Computed values

| Formula | Symmetry | System | Method | Remark | Result |
|---|---|---|---|---|---|
| orthorhombic SrSnO3 (strontium stannate) | Imma | Re_Sr, substituted fraction x = 1/8 | SevenNet-0 (machine-learned potential) | - | energy of substitution 8.12 eV |
| monoclinic Ta2PdSe6 | C2/m | Ta_Pd (q = 0), 45-atom supercell | r2SCAN+rVV10 | - | density of states N(E) averaged over approximately EF ± 0.4 eV 0.230 states/eV per atom |
| (010)-oriented orthorhombic Hf2ZrIrAu2Al3 surface | Amm2 | slab thickness = 17.5 Å | TM | doubtful: it includes the strain energy of another functional's geometry | surface energy σ 2.24 J/m^2 |
| tetragonal Ti2Ni12AlGa | I4/mmm | - | GGA-PBEsol | - | cell volume per atom 11.1 Å³/atom |
| TiCr2 | Fd-3m | Sn substituting for Ti, 1 in 8 | r2SCAN meta-GGA | - | density of states N(E) averaged over approximately EF ± 0.4 eV 0.654 states/eV per atom |
| tetragonal CuCd2GaTe4 | I-42m | In_Cd, substituted fraction x = 1/8 | PET-MAD-S 1.6 (machine-learned potential) | - | energy of substitution 0.41 eV |
| rhombohedral In6PAs5 | R3 | As_In (q = 0) (site 4 of 4), relative to the pure elements, supercell of 48 atoms | DFT-LDA | doubtful: it includes the strain energy of another functional's geometry | defect formation energy 1.62 eV |
| CrZrTaC3 | Imm2 | (010) surface, 4.5 Å film | MACE-MPA-0 (machine-learned potential) | - | surface energy σ 1.74 J/m^2 |
| Ti6VCrMn8 | I4/mmm | - | GGA-PBEsol | - | cell volume per atom 12.3 Å³/atom |
| AuSnSb | P3m1 | neutral Sb vacancy, 27-atom cell | AM05 | - | density of states N(E) averaged over approximately EF ± 0.4 eV 0.486 states/eV per atom |
| (100)-oriented orthorhombic InAl2As3 surface | Pmn21 | slab thickness = 6.2 Å | HSE06 hybrid DFT | - | computed E_gap 1.06 eV |
| SnGeSe2 | - | Bi_Se (next to 2 Ge and 1 Sn) in a sheet, substituted fraction x = 1/16 | GGA-PBEsol | doubtful: the result may have an error that comes from the set-up or the analysis | mean dopant–neighbour distance over the 3 closest atoms 2.917 Å |
| CaBe2Ge2-type ThCo2P2 | - | - | GGA-PBEsol | - | density of states N(E) averaged over approximately EF ± 0.4 eV 0.412 states/eV per atom; DOS spin polarization near EF 5.00 %; maximum local spin moment 0.646 Bohr magnetons |
| Li2BrI | I-42d | (110) surface, 4.3 Å film | DFT-LDA | - | ionization energy 7.09 eV |
| cubic Cs2LuAgCl6 | Fm-3m | V_Lu (q = 0), 40-atom supercell | HSE06 hybrid DFT | - | computed max. energy gap near EF 4.000 eV; computed E_LUMO − E_HOMO 0.797 eV; total spin magnetic moment of the cell 3 Bohr magnetons; maximum local spin moment 0.423 Bohr magnetons |
| epsilon-InSe | P-6m2 | Fe substituting for Se (site 1 of 2), 6.25% Fe | r2SCAN+rVV10 | - | total spin magnetic moment of the cell 4 Bohr magnetons; maximum local spin moment 3.403 Bohr magnetons |